Simulation summary

At the r2SCAN level, TiRu3B2 (Pm) shows a mass per unit volume of 9.05 g/cm3, a decomposition energy (negative if stable) of -8 meV atom⁻¹, a cohesive energy (E_coh) of 6.56 eV atom⁻¹ and a density of states at the Fermi level of 0.23 per eV per atom.
At the r2SCAN+rVV10 level, Y2MgZrSe6 (Fdd2) (no spin) shows a mass per unit volume of 4.87 g/cm3 and a cohesive energy (E_coh) of 5.08 eV atom⁻¹.
At the r2SCAN level, AcFe4Al8 (I4/mmm) shows a mass per unit volume of 5.40 g/cm3, a decomposition energy (negative if stable) of 28 meV atom⁻¹, a cohesive energy (E_coh) of 4.19 eV atom⁻¹ and a density of states at the Fermi level of 0.44 per eV per atom.
According to r2SCAN+U, Cu2Zn2MnSnO6 (Pm) has a mass per unit volume of 5.78 g/cm3 and a decomposition energy (negative if stable) of 30 meV atom⁻¹.